Crystal, Space group, Theory, Remark, Result
wurtz-stannite Ag2ZnSiS4, -, DFT-r2SCAN, signs depend on the cell's orientation, purely electronic Pockels coefficient r33 -1.58 pm/V; purely electronic Pockels coefficient r23 0.68 pm/V; purely electronic Pockels coefficient r42 0.67 pm/V; purely electronic Pockels coefficient r51 0.20 pm/V; purely electronic Pockels coefficient r13 0.21 pm/V
CoAl3O6, R3, r2SCAN and r2SCAN+U, signs depend on the cell's orientation, purely electronic Pockels coefficient r33 -2.20 pm/V; purely electronic Pockels coefficient r13 -0.03 pm/V; purely electronic Pockels coefficient r11 -0.72 pm/V; purely electronic Pockels coefficient r22 0.93 pm/V; purely electronic Pockels coefficient r41 0.00 pm/V; purely electronic Pockels coefficient r51 -0.03 pm/V
calcium tantalum oxynitride, Pmc21, DFT-r2SCAN, signs depend on the cell's orientation, purely electronic Pockels coefficient r33 2.01 pm/V; purely electronic Pockels coefficient r23 0.46 pm/V; purely electronic Pockels coefficient r13 0.54 pm/V; purely electronic Pockels coefficient r42 0.38 pm/V; purely electronic Pockels coefficient r51 0.38 pm/V
cesium chlorate, R3m, DFT-r2SCAN, signs depend on the cell's orientation, purely electronic Pockels coefficient r51 0.22 pm/V; purely electronic Pockels coefficient r13 0.19 pm/V; purely electronic Pockels coefficient r22 -0.41 pm/V; purely electronic Pockels coefficient r33 -0.52 pm/V
RbSc(SeO3)2, P63mc, DFT-r2SCAN, signs depend on the cell's orientation, purely electronic Pockels coefficient r33 0.61 pm/V; purely electronic Pockels coefficient r51 0.14 pm/V; purely electronic Pockels coefficient r13 0.11 pm/V
BaAg2SnSe3S, P1, r2SCAN and r2SCAN+rVV10, signs depend on the cell's orientation, purely electronic Pockels coefficient r43 1.49 pm/V; purely electronic Pockels coefficient r11 -1.65 pm/V; purely electronic Pockels coefficient r53 0.54 pm/V; purely electronic Pockels coefficient r22 -0.88 pm/V; purely electronic Pockels coefficient r32 1.32 pm/V; purely electronic Pockels coefficient r23 -0.55 pm/V
Ca4SbAsO, I4mm, DFT-r2SCAN, signs depend on the cell's orientation, purely electronic Pockels coefficient r13 0.19 pm/V; purely electronic Pockels coefficient r51 0.21 pm/V; purely electronic Pockels coefficient r33 -0.35 pm/V
BaCu2GeS4, P3121, DFT-r2SCAN, signs depend on the cell's orientation, purely electronic Pockels coefficient r11 0.17 pm/V; purely electronic Pockels coefficient r41 0.00 pm/V
La2Mo3O12, P-421m, DFT-r2SCAN, signs depend on the cell's orientation, purely electronic Pockels coefficient r63 -0.79 pm/V; purely electronic Pockels coefficient r41 -0.75 pm/V
calcium gallium oxide (Ca5Ga6O14), Cmc21, DFT-r2SCAN, signs depend on the cell's orientation, purely electronic Pockels coefficient r42 -0.03 pm/V; purely electronic Pockels coefficient r13 0.02 pm/V; purely electronic Pockels coefficient r51 0.02 pm/V; purely electronic Pockels coefficient r33 0.02 pm/V; purely electronic Pockels coefficient r23 -0.03 pm/V
CuAlGeSe4, I-4, DFT-r2SCAN, signs depend on the cell's orientation, purely electronic Pockels coefficient r63 -2.54 pm/V; purely electronic Pockels coefficient r41 -2.68 pm/V; purely electronic Pockels coefficient r51 -0.14 pm/V; purely electronic Pockels coefficient r13 -0.14 pm/V
tellurium trioxide, P6322, DFT-r2SCAN, signs depend on the cell's orientation, purely electronic Pockels coefficient r41 0.00 pm/V
potassium diselenide, P-62m, r2SCAN and r2SCAN+rVV10, signs depend on the cell's orientation, purely electronic Pockels coefficient r11 0.04 pm/V
CaScAlSiO6, C2, DFT-r2SCAN, signs depend on the cell's orientation, purely electronic Pockels coefficient r32 0.17 pm/V; purely electronic Pockels coefficient r43 0.17 pm/V; purely electronic Pockels coefficient r22 0.09 pm/V; purely electronic Pockels coefficient r63 0.06 pm/V; purely electronic Pockels coefficient r52 0.06 pm/V; purely electronic Pockels coefficient r61 -0.02 pm/V
Ag2HgSiS4, I-42m, DFT-r2SCAN, signs depend on the cell's orientation, purely electronic Pockels coefficient r63 1.58 pm/V; purely electronic Pockels coefficient r41 1.73 pm/V
P2Te2O9, Cc, DFT-r2SCAN, signs depend on the cell's orientation, purely electronic Pockels coefficient r33 0.77 pm/V; purely electronic Pockels coefficient r51 0.02 pm/V; purely electronic Pockels coefficient r62 -0.29 pm/V; purely electronic Pockels coefficient r31 0.02 pm/V; purely electronic Pockels coefficient r21 -0.31 pm/V; purely electronic Pockels coefficient r23 0.23 pm/V